First-principles data

formula; symmetry; system; theory; remark; result
GaN (wurtzite), Ca content 8.33% and Zr content 8.33% of cation sites; -; (0001) film, +2% biaxial strain, one Ga40Ca4Zr4N48 SQS; LDA; not checked against measurements; "lattice constant a 3.304 angstrom; lattice parameter c 5.105 angstrom"
InGaZnO4 in the R3m structure with 2.78% F occupancy of the O positions (dopant density 1.4×10²¹ cm⁻³); -; crystal with Ga and Zn in separate layers, periodic array of neutral dopants, site beside 1 Ga and 3 Zn, at the undoped r2SCAN lattice, site symmetry m, no spin-orbit coupling; HSE06 on r²SCAN geometries; "this method missed its lab check; another form is close in energy, and other methods may prefer it"; "Fermi level relative to the valence band maximum 4.256 eV; absorption-edge blueshift 1.273 eV; optical effective mass of electrons m*_opt 0.444 m_e; unscreened plasma energy ħω_p 2.06 eV"
clean AlAs(110); -; band of the antisymmetric C-H stretch of CH3 bonded to C (6 modes per cell) at the reacting site after the step AsH2C(CH3)3(g) → AsHC(CH3)3* + H* (at two bonded surface atoms (bare Al and bare As)), 1.4 nm² cell; r²SCAN+rVV10; "not checked against measurements; the product may have lower forms"; infrared band strength per cell for out-of-plane polarisation 52 km/mol
Sc/Ta-codoped Hf0.5Zr0.5O2 in the antipolar Pbca phase, 3.12 cation% Sc and 3.12 cation% Ta; -; fully relaxed Hf15Zr15ScTaO64 supercell, one special quasi-random structure; HSE06 on r²SCAN+rVV10 geometries; not checked against measurements; "energy of the highest filled state with respect to the polar Pca2_1 phase's, with the anions as the alignment reference -0.12 eV; conduction-band offset relative to the polar Pca21 phase (anion-aligned) -0.11 eV"
silicon (111), monolayer hydrogen-terminated (one H per top Si atom), after 2.6 H per nm² are replaced by bromine; -; lateral cell area of 1.15 nm²; HSE06//r²SCAN+rVV10; r2SCAN+rVV10 missed its lab check on level shifts; shift of the vacuum level from the unmodified surface, relative to the potential deep in the slab 0.55 eV
amorphous InGaZnO4 of low density (5.53 g/cm³); -; "Ga atom (bonded to 4 O; 3.98 Å from the defect) at an O vacancy holding one H (charge +1; as H on metal; the missing O was bonded to 1 In, 1 Ga and 1 Zn; nearest metals Zn at 1.9 Å, In at 2.1 Å, Ga at 2.7 Å, Zn at 3.4 Å and Zn at 3.4 Å)"; HSE06 on r²SCAN geometries; "such values missed their lab check; a learned potential made the glass; includes a lasting rearrangement of the glass"; ⁷¹Ga C_Q 17.8 MHz
marcasite-type CuSe2; -; DFT-r2SCAN optimised structure, c_0 < a_0 < b_0; LAK; -; "specific Sharvin conductance, (001) plane 0.517 ×10¹⁵ S/m²; specific Sharvin conductance, (100) plane 0.613 ×10¹⁵ S/m²; specific Sharvin conductance, (010) plane 0.453 ×10¹⁵ S/m²; specific Sharvin conductance, (110) plane 0.587 ×10¹⁵ S/m²; specific Sharvin conductance, (101) plane 0.550 ×10¹⁵ S/m²; specific Sharvin conductance, (011) plane 0.525 ×10¹⁵ S/m²"
gas-phase abstraction from ZrCl4 by SiCl3 to form ZrCl3 and SiCl4; -; -; transition-state theory with Eckart tunneling on PW6B95-D3(BJ)//ωB97X-D3(BJ); not checked against measurements; "log10(k_∞/cm³ molecule⁻¹ s⁻¹) at 100 °C -17.0; log10(k_∞/cm³ molecule⁻¹ s⁻¹) at 200 °C -16.5; log10(k_∞/cm³ molecule⁻¹ s⁻¹) at 300 °C -16.2; log10(k_∞/cm³ molecule⁻¹ s⁻¹) at 400 °C -16.0"
aqueous cleavage of the Hf-N bond of Hf(NH2)3-NHHf(NH2)3 (a cluster model of a nitrogen-rich nitride of Hf) by OH⁻; -; 3 extra explicit H2O, [etchant] = 1 M, hydrolysis pathway; r²SCAN-D4/SMD//B3LYP-D4; "this method missed its lab check; the metal has fewer neighbors than in many solids, so may react far more easily than its film; the metal may hold too few waters; ωB97M-V's barriers on metals are below measured ones; forms with a further bridge, which can be much lower, were left out"; "largest free energy barrier at 25 °C measured from the reactants or any preceding minimum 45.8 kJ mol⁻¹; lg(k/s⁻¹) per bond from Eyring theory at 25 °C and c(etchant) = 1 mol/L 4.8"
an extra C atom in amorphous TiSi; -; in one cell, at the most stable site, with nearby atoms Si 1.88, Ti 2.10, Ti 2.12, Ti 2.12, Ti 2.15, Ti 2.17 Å away, without zero-point energy; PBEsol on rescaled r²SCAN geometries; "not checked against measurements; a learned potential made the glass"; solution energy at the most stable site (per atom, from diamond) -0.94 eV
excess Co atom in a SiC:H dielectric with 42% H; -; average of the lowest-energy sites of the cells; PBEsol on r²SCAN geometries; "not checked against measurements; the glass is a bond-switching model"; transition level ε(0/−1) measured from the VBM 1.45 eV
α-PbO2-type TiO2 with 2 Nd for Ti and 1 O vacancy in 8 formula units; -; lowest arrangement found, stress-free, space group P1; r²SCAN+rVV10; "not checked against measurements; the α-PbO2-type cell is probably only metastable; the α-PbO2-type cell is partly reconstructed; the α-PbO2-type cell's phonons weren't tested"; "average length of the bonds to titanium 1.910 angstrom; effective coordination number (ECoN) of Ti 4.9; average length of the bonds to neodymium 2.415 angstrom; effective coordination number (ECoN) of Nd 7.2"
Mo(110), with half a layer of O in threefold hollows (2×1); -; "Cl atom (in ClH2Si; bonded to Si) of reacted SiH2Cl2 (split into ClH2Si (on O) and Cl (on Mo)), coverage 0.89 per nm²"; RPBE ΔSCF on r²SCAN+rVV10 geometries; "not checked against measurements; other products may be lower"; Cl 2p3/2 binding energy plus the adsorbate-free surface's work function minus the 2p3/2 binding energy of Cl bonded to Si in gaseous SiH2Cl2 -1.41 eV
Σ19 (32-50) twin boundary in WC-type MoP; -; -; GGA-PBEsol; not checked against measurements; W_sep 4.18 J/m2
bare β-Si3N4(10-10); -; etch step HF(g) → F (on 1 Si) + H (on 1 N), with the surface's N-Si parted (HF splitting its H-F bond, starting over Si and N), 1.32 nm² cell; transition-state theory on RPBE//r²SCAN+rVV10; not checked against measurements; "log10 of the elementary-step rate constant in s⁻¹ from the adsorbed state at T = 25 °C 11.5; log10 of the elementary-step rate constant in s⁻¹ from the adsorbed state at T = 250 °C 11.9; log10 of the elementary-step rate constant in s⁻¹ from the adsorbed state at T = 600 °C 12.0"
C DB backed by three Si atoms near the 4H-SiC(0001)/Al2O3 interface; -; 1.0 Å into the 4H-SiC from interface 2, the C face, (000-1), of 4H-SiC against Al2O3, total charge +1, reaction: among the atoms of C-H + H in a bond of the channel, a step that breaks C-Si, C-H and Si-H and forms C-H, C-Si and O-Al; r²SCAN; "one path at one site in one model; a more direct path may be much lower; only H's modes are counted; the same calculation in HSE06 missed its lab check"; "zero-point energy contribution to the forward reaction barrier for hydrogen (¹H) -0.110 eV; zero-point energy contribution to the forward reaction barrier for deuterium -0.078 eV; zero-point contribution to the barrier of the back reaction with hydrogen -0.108 eV; ΔE_ZPE,rev (D) -0.077 eV; ZPE correction to the reaction energy (H) -0.002 eV; zero-point energy contribution to ΔE of reaction, with deuterium -0.001 eV"
the gas-phase dissociative electron attachment e⁻ + As(iPr)Cl2 → AsCl2⁻ + iPr; -; -; ωB97M-V//ωB97X-D3(BJ); "not checked against measurements; a ground state's spin is unsure"; 0 K thermochemical threshold energy 0.74 eV
hydrogen abstraction from Ti(CH3CH(CH2)CH3)(CH3)Cl2* by the Al-terminated Al3Ti(110) surface to form Ti(CH3C(CH2)CH3)(CH3)Cl2* and H*; -; -; optB88-vdW//rev-vdW-DF2; this method puts whole depositions too far uphill; ΔE_r (each adsorbed species calculated separately) 0.43 eV
BN; F-43m; H migration by the interstitial mechanism, path: the lowest for long-range travel, charge +1; HSE; not checked against measurements; "migration energy barrier 0.31 eV; ΔV_m (> 0 if the migration barrier rises under compression) -1.6 Å^3; dE_m/dε for in-plane biaxial strain, (001) plane (ε > 0 in tension, min. over orientations) 44 meV/%; biaxial strain sensitivity of the activation energy for migration, (001) plane, tension positive, signed maximum over orientations 100 meV/%; (∂E_m/∂ε)_min over orientations, uniaxial stress along [110], tension positive 22 meV/%; upper limit over orientations of the slope of hopping barrier versus tensile strain, uniaxial loading along [110] 67 meV/%"
W; Im-3m, cubic; W-site Ni impurity at the edge dislocation (b = 1/2⟨111⟩), b = 1/2⟨111⟩, ξ ∥ ⟨112⟩, (110) glide plane, defect repeated periodically every 7.7 Å along the line; GGA-PBEsol; the same calculation in r2SCAN missed its lab check; binding energy to the dislocation (positive = attractive) 1.81 eV
amorphous indium zinc oxide with an atomic In:Zn ratio of 1:3; -; "O atom (neighbours In at 2.13 Å (which has 6 O), In at 2.15 Å (6 O), In at 2.16 Å (6 O), Zn at 2.28 Å (3 O); 3.62 Å from the defect) at an O vacancy (charge 0; the missing O was bonded to 1 In and 3 Zn; nearest metals Zn at 1.7 Å, Zn at 1.9 Å, In at 2.2 Å, Zn at 2.4 Å and Zn at 3.1 Å)"; r²SCAN; "such values missed their lab check; a learned potential made the glass; it may ionize in a larger cell"; "¹⁷O quadrupole coupling C_Q (eQV_zz/h) 3.47 MHz; quadrupolar asymmetry 0.39"
breakup of the free negative ion MoHCl3⁻ into MoCl3⁻ and H fragments; -; -; ωB97M-V//ωB97X-D3(BJ); not checked against measurements; dissociation energy at 0 K 2.41 eV
gallium nitride (GaN); -; Zn dopant on a Ga site, charge 0, spin 1/2, about Cs symmetry, nucleus: Zn with 4 N at 1.98 to 2.15 Å, part of the defect, 2.15 Å from the atom with the most spin; r²SCAN on HSE06 geometries; -; "eQV_zz/h (⁶⁷Zn) 31.0 MHz; site spin magnetisation (Voronoi-cell integration) 0.032 electrons"
gaseous 2-C4F6; -; name: hexafluoro-2-butyne; ωB97M-V without VV10//ωB97X-D3(BJ); -; "molecular dipole moment 0.01 D; mean static electronic polarisability 7.97 Å^3"